Simulation summary

adsorbate-free m-HfO2(-111), ligand transfer O* + NbCl5 → O-NbCl4* + Cl*, which hands Cl to a top Hf atom (originally bonded to 6 O), in-plane supercell area: 1.31 nm2 / transition-state theory on RPBE//r2SCAN+rVV10 (remark: not checked against measurements; a higher saddle may lie on the way) / log10(k/s⁻¹) from the adsorbed state at 150 °C: 8.5 / log10(k/s⁻¹) from the adsorbed state at 250 °C: 9.2 / log10(k/s⁻¹) from the adsorbed state at 350 °C: 9.7
β-Si3N4 (0001) surface with NH2 and NH densities of 6.0 and 6.0 nm⁻², respectively, reaction N-H* + GaMe3 → N-GaMe2* + CH4 (first ligand exchange), 1.50 nm² simulation cell / transition-state theory on r2SCAN+rVV10 (remark: this method missed its lab check on barriers) / log10(k/s⁻¹) from the adsorbed state at 300 °C: 1.6 / log10(k/s⁻¹) from the adsorbed state at 400 °C: 3.2